Simulation summary

r²SCAN predicts that polar orthorhombic (Pca21) HfO2 with Al on 6.25% of the cation sites and compensating vacancies on 1.56% of the O sites ((001) film at -2% biaxial strain, one quasi-random Hf30Al2O63 cell, single domain, axis 1 the long one and 3 along the polarization as counted from fluorite) (remark: not checked against measurements) has an e33 of -0.58 C m⁻², an e31 of -1.00 C m⁻², an e32 of -1.45 C m⁻², an e15 of -0.13 C m⁻² and an e24 of 0.96 C m⁻².
PBEsol predicts that wurtzite GaN with Sr on 8.33% of the cation sites and Si on 8.33% of the cation sites (stress-free, one quasi-random Ga40Sr4Si4N48 cell, single domain) (remark: not checked against measurements) has an e33 of 0.95 C m⁻², an e31 of -0.32 C m⁻², an e15 of -0.33 C m⁻² and a piezoelectric stress constant e31,f of a clamped thin film of -0.63 C m⁻².
HSE06 predicts that wurtzite Al0.67Sc0.33N with Ga on 8.33% of the cation sites (stress-free, one quasi-random Al28Sc16Ga4N48 cell, single domain) (remark: not checked against measurements) has an e33 of 2.44 C m⁻², an e31 of -0.71 C m⁻², an e15 of -0.24 C m⁻² and a piezoelectric stress constant e31,f of a clamped thin film of -2.25 C m⁻².
r2SCAN+rVV10 gives vacancy-compensated Sr-doped Pca2₁ HfO2, Sr on 3.12% of cation sites and vacancies on 1.56% of O sites (one Hf31SrO63 quasi-random supercell as a single-domain (111) film, equibiaxial strain of +2%, Voigt axes set with 1 on the long axis and 3 on the polarization vector counted from the fluorite structure) (remark: not checked against measurements) an e33 of -1.37 C m⁻², an e31 of -2.28 C m⁻², an e32 of -1.69 C m⁻², an e15 of -0.45 C m⁻² and an e24 of 0.51 C m⁻².
r²SCAN gives wurtzite GaN alloyed with Lu at 8.33% of the cation sites (single-domain (0001) epitaxial film, 0% biaxial strain, alloy modeled by one Ga44Lu4N48 SQS) (remark: not checked against measurements) an e33 of 0.97 C m⁻², an e31 of -0.45 C m⁻², an e15 of -0.27 C m⁻² and a piezoelectric stress constant e31,f of a clamped thin film of -0.75 C m⁻².
HSE06 predicts that magnesium- and vanadium-codoped wurtzite AlN, with 8.33% and 4.17% of cation sites occupied, respectively (zero pressure, one Al42Mg4V2N48 SQS, single-domain state) (remark: not checked against measurements) has an e33 of 1.55 C m⁻², an e31 of -0.57 C m⁻², an e15 of -0.28 C m⁻² and a piezoelectric stress constant e31,f of a clamped thin film of -1.08 C m⁻².
r²SCAN predicts that wurtzite AlN with Mg on 8.33% of the cation sites and Zr on 8.33% of the cation sites ((0001) film at +2% biaxial strain, one quasi-random Al40Mg4Zr4N48 cell, single domain) (remark: not checked against measurements) has an e33 of 2.37 C m⁻², an e31 of -0.53 C m⁻², an e15 of -0.17 C m⁻² and a piezoelectric stress constant e31,f of a clamped thin film of -1.59 C m⁻².
PBEsol gives silicon-doped ZrO2 in the polar Pca2_1 phase, Si on 6.25% of cation sites (stress-free, one Zr30Si2O64 SQS, monodomain, 1 = long axis, 3 = polarization direction with fluorite as the nonpolar reference) (remark: not checked against measurements) an e33 of -1.58 C m⁻², an e31 of -1.63 C m⁻², an e32 of -1.65 C m⁻², an e15 of -0.30 C m⁻² and an e24 of 0.86 C m⁻².
r²SCAN predicts that polar orthorhombic (Pca21) Hf0.5Zr0.5O2 with Al on 6.25% of the cation sites and compensating vacancies on 1.56% of the O sites ((001) film at 0% biaxial strain, one quasi-random Hf15Zr15Al2O63 cell, single domain, axis 1 the long one and 3 along the polarization as counted from fluorite) (remark: not checked against measurements) has an e33 of -1.13 C m⁻², an e31 of -1.81 C m⁻², an e32 of -1.57 C m⁻², an e15 of -0.29 C m⁻² and an e24 of 0.97 C m⁻².
PBEsol gives wurtzite GaN co-doped with Mg on 8.33% of cation sites and O on 8.33% of anion sites (zero pressure, one Ga44Mg4N44O4 SQS, single-domain state) (remark: not checked against measurements) an e33 of 0.84 C m⁻², an e31 of -0.46 C m⁻², an e15 of -0.31 C m⁻² and a piezoelectric stress constant e31,f of a clamped thin film of -0.69 C m⁻².
LDA predicts that vacancy-compensated Sr-doped Pca2₁ ZrO2, Sr on 3.12% of cation sites and vacancies on 1.56% of O sites (one Zr31SrO63 quasi-random supercell as a single-domain (001) film, equibiaxial strain of +1%, Voigt axes set with 1 on the long axis and 3 on the polarization vector counted from the fluorite structure) (remark: not checked against measurements) has an e33 of -1.98 C m⁻², an e31 of -1.44 C m⁻², an e32 of -1.83 C m⁻², an e15 of -0.27 C m⁻² and an e24 of 0.64 C m⁻².